- ZrNi3Zn2 in #164, (10-10) surface, 10.8 Å slab: GGA-PBEsol surface energy per unit area 1.97 J m⁻²
- Pt2NiGe4 in #166, (11-20) surface, 9.8 Å slab: HSE (remark: doubtful: it includes the strain energy of another functional's geometry) surface energy per unit area 1.04 J m⁻²
- Ti4GaC2S in P-6m2, (11-20) surface, 4.7 Å film: r²SCAN surface energy per unit area 2.40 J m⁻²
- Ra2Sn in #225, (111) surface, 14.7 Å slab: PET-MAD-S 1.6 (machine-learned potential) surface energy per unit area 0.27 J m⁻²
- BaRh2Zn2 in #139, (100) surface, 9.0 Å slab: r²SCAN surface energy per unit area 1.09 J m⁻²
- Ba2Cu3O5 in #65, (100) surface, 7.9 Å slab: LDA (remark: doubtful: it includes the strain energy of another functional's geometry) surface energy per unit area 1.03 J m⁻²
- HfPdSi2 in #26, (010) surface, 20.9 Å slab: r²SCAN surface energy per unit area 2.56 J m⁻²
- TiPdAl in #194, (10-10) surface, 7.7 Å slab: r2SCAN+SOC (remark: doubtful: it includes the strain energy of another functional's geometry) surface energy per unit area 2.04 J m⁻²
- AgIn5 in #65, (010) surface, 13.1 Å slab: LDA (remark: doubtful: it includes the strain energy of another functional's geometry) surface energy per unit area 0.48 J m⁻²
- AgS2 in Pa-3, (001) surface, 12.2 Å film: BEEF-vdW (remark: doubtful: it includes the strain energy of another functional's geometry) surface energy per unit area 0.26 J m⁻²
- Ba2Zn in I4/mmm, (110) surface, 5.7 Å film: HSE (remark: doubtful: it includes the strain energy of another functional's geometry) surface energy per unit area 0.35 J m⁻²
- SrPd2GaSi in P4/nmm, (100) surface, 4.3 Å film: HSE (remark: doubtful: it includes the strain energy of another functional's geometry) surface energy per unit area 0.89 J m⁻²
- MgZrPdAg in #216, (110) surface, 18.6 Å slab: LDA (remark: doubtful: it includes the strain energy of another functional's geometry) surface energy per unit area 1.52 J m⁻²
- HfTa3WC5 in #107, (110) surface, 4.5 Å slab: rev-vdW-DF2 (remark: doubtful: it includes the strain energy of another functional's geometry) surface energy per unit area 2.06 J m⁻²
- TaNi5 in #12, (100) surface, 15.2 Å slab: PET-OMat-S (machine-learned potential) surface energy per unit area 2.37 J m⁻²
- Ca2Pd2Bi in #15, (100) surface, 4.9 Å slab: GGA-PBEsol surface energy per unit area 0.91 J m⁻²
- V4NiGa in #65, (010) surface, 18.6 Å slab: HSE12 (remark: doubtful: it includes the strain energy of another functional's geometry) surface energy per unit area 3.85 J m⁻²
- Hf4RuRh3 in #139, (100) surface, 11.3 Å slab: r2SCAN+SOC (remark: doubtful: it includes the strain energy of another functional's geometry) surface energy per unit area 1.74 J m⁻²
- Ni3Cu7 in #12, (010) surface, 7.1 Å slab: r2SCAN+rVV10 (remark: doubtful: it includes the strain energy of another functional's geometry) surface energy per unit area 2.33 J m⁻²
- rubidium silanide in #11, (110) surface, 14.0 Å slab: PBEsol+D3(BJ) (remark: doubtful: it includes the strain energy of another functional's geometry) surface energy per unit area 0.28 J m⁻²
- TiTa2Nb2 in #12, (100) surface, 13.4 Å slab: PET-OMat-S (machine-learned potential) surface energy per unit area 2.45 J m⁻²
- ordered PbS0.2Se0.4Te0.4 in #107, (110) surface, 8.8 Å slab: r2SCAN+SOC (remark: doubtful: it includes the strain energy of another functional's geometry) surface energy per unit area 0.18 J m⁻²
- In4PAs3 in Pmn21, (100) surface, 6.4 Å film: r²SCAN surface energy per unit area 0.66 J m⁻²
- Sc2PdAg in #225, (110) surface, 4.7 Å slab: rev-vdW-DF2 (remark: doubtful: it includes the strain energy of another functional's geometry) surface energy per unit area 1.27 J m⁻²